First-principles data

Within DFT-r2SCAN, the Nb₉Mo₂C₉ (11̄3) surface (space group P1̄) is found to have an E_vac − EF of 3.7 eV.
the Sr₄HfIr₂TaO₁₂ (1̄12) surface (space group P1̄) was studied in DFT-r2SCAN, where its E_vac − EF equals 4.4 eV.
The (0001) surface of Cu2Te (space group P-3m1) was studied in DFT-r2SCAN, where its E_vac − EF equals 4.1 eV.
the Sc₃Ti₂B₄N₃ (101̄0) surface (space group P6₃mc) was studied in DFT-r2SCAN, where its E_vac − EF equals 3.2 eV.
Within DFT-r2SCAN, a (001)-oriented surface of zirconium monosilicide (ZrSi) (space group I4₁/amd) is found to have an E_vac − EF of 3.2 eV.
Within DFT-r2SCAN, the NiAs-type niobium(II) sulfide (101̄0) surface is found to have an E_vac − EF of 4.1 eV.
Within DFT-r2SCAN, the (150) surface of CaCoSi2 (space group Cmcm) (no spin) is found to have an E_vac − EF of 3.8 eV.
A (001)-oriented surface of niobium monoarsenide (NbAs) (space group Pmmn) was studied in DFT-r2SCAN, where its E_vac − EF equals 5.4 eV.
The (10-12) surface of HfTi2WC4 (space group P63/mmc) was studied in DFT-r2SCAN, where its E_vac − EF equals 4.4 eV.
Within DFT-r2SCAN, the KPt₄Si₄ (100) surface (space group I422) is found to have an E_vac − EF of 3.3 eV.
the KLaTh₂Te₄ (011̄5) surface (space group R3̄m) was studied in DFT-PBEsol, where its E_vac − EF equals 2.8 eV.
Within DFT-r2SCAN, the SrPd₂As₂ (112) surface (space group P4/nmm) is found to have an E_vac − EF of 4.0 eV.
the CaEu₂Zn (102) surface (space group P4/mmm) was studied in DFT-r2SCAN, where its E_vac − EF equals 3.0 eV.
Within DFT-r2SCAN, the CuGaAl (0001) surface (space group R3̄m) is found to have an E_vac − EF of 4.5 eV.
the GdMgSn (110) surface (space group I4/mmm) was studied in DFT-r2SCAN, where its E_vac − EF equals 3.8 eV.
Within DFT-r2SCAN, the (210) surface of TcGe (space group P213) is found to have an E_vac − EF of 4.5 eV.
Within DFT-r2SCAN, the ScNi₄Si (100) surface (space group Cmmm) (no spin) is found to have an E_vac − EF of 4.3 eV.
the SmCoGe₂ (110) surface (space group Cmcm) (no spin) was studied in DFT-r2SCAN, where its E_vac − EF equals 3.3 eV.
The (02-21) surface of Ti6Ru6OsAl (space group R-3) was studied in DFT-r2SCAN, where its E_vac − EF equals 4.0 eV.
the HfTaSe₄ (001) surface (space group P2/m) was studied in r2SCAN+D4, where its E_vac − EF equals 5.0 eV.
Within DFT-r2SCAN, the (551) surface of Ba2RhH6 (space group Fm-3m) is found to have an E_vac − EF of 2.1 eV.
Within r2SCAN+rVV10, the Hf₂Zr₄AgHg (021) surface (space group Pmmm) is found to have an E_vac − EF of 3.8 eV.
The (101) surface of MnGaAl2 (space group I4/mmm) was studied in DFT-r2SCAN, where its E_vac − EF equals 4.3 eV.
Within DFT-r2SCAN, the Cu3Ti-type Cu₃Sn (201) surface is found to have an E_vac − EF of 4.5 eV.